Q: What does r²SCAN+rVV10 give for a bilayer of GaSe-type Ga2SSe (Se-Ga-Ga-S from the bottom) on GaS in AbbA CbbC stacking (sites lettered from the bottom, anions in capitals, strained to a common lattice) (remark: not checked against measurements)?
A: The energy relative to AbbA BaaB stacking is 3.96 meV per unit cell, the interlayer spacing between the facing atomic planes is 3.271 Å, the electrostatic potential step (vacuum above minus below) is -209.3 mV, the interlayer shear mode of rigid layers is 14.1 cm-1, the interlayer breathing mode of rigid layers is 26.9 cm-1 and the electron transfer from the lower layer to the upper is -0.28 ×10¹² cm⁻².

Q: What does optB86b-vdW give for a bilayer of GaSe-type In2SeTe (Se-In-In-Te from the bottom) on GaSe-type In2SeTe (Te-In-In-Se from the bottom) in AbbA AccA stacking (sites lettered from the bottom, anions in capitals) (remark: not checked against measurements; sensitive to the choice of valence shells)?
A: The energy relative to AbbA BaaB stacking is 104.29 meV per unit cell and the interlayer spacing between the facing atomic planes is 3.806 Å.

Q: What does HSE06-D3(BJ) on r²SCAN+rVV10 geometries give for a bilayer of GaSe-type Ga2SeTe (Se-Ga-Ga-Te from the bottom) on GaSe-type Ga2SeTe (Te-Ga-Ga-Se from the bottom) midway between AbbA BaaB and AbbA CbbC stacking (stacking notation starts at the bottom, capitals mark anions) (remark: not checked against measurements; sensitive to the layer spacing, which this method didn't relax)?
A: The energy relative to AbbA BaaB stacking is 19.07 meV per unit cell.

Q: What does LDA give for a bilayer of GaSe-type GaInSe2 (Se-Ga-In-Se from the bottom) on GaSe-type GaInSe2 (Se-In-Ga-Se from the bottom) midway between AbbA BaaB and AbbA CbbC stacking (stacking notation starts at the bottom, capitals mark anions) (remark: not checked against measurements)?
A: The energy relative to AbbA BaaB stacking is 14.97 meV per unit cell and the interlayer spacing between the facing atomic planes is 3.156 Å.

Task: estimate the r²SCAN+rVV10 result for a bilayer of GaSe-type GaInS2 (S-In-Ga-S from the bottom) on GaSe-type GaInS2 (S-Ga-In-S from the bottom) with its upper layer shifted 1/6 of the cell's long diagonal from AbbA AccA stacking (sites lettered from the bottom, anions in capitals, AbbA BaaB is at 1/3) (remark: not checked against measurements).
Answer: energy relative to AbbA BaaB stacking 43.48 meV per unit cell and interlayer spacing between the facing atomic planes 3.439 Å

Q: What does HSE06-D3(BJ) on r²SCAN+rVV10 geometries give for an antiparallel bilayer of GaSe-type AlS on GaS in AbbA CbbC stacking (stacking sequence read from the bottom up, capital letters denote anions, lattice-matched by strain) (remark: not checked against measurements; sensitive to the layer spacing, which this method didn't relax)?
A: The energy relative to AbbA BaaB stacking is 1.27 meV per unit cell.